First-principles data

crystal, symmetry, theory, mean imaginary dielectric constant ε₂ due to interband transitions at wavelengths of 800 to 2500 nm
Zr3Pd3Zn2, No. 193, r2SCAN, 41
Zr3PtAl3Ge2, No. 189, r2SCAN, 28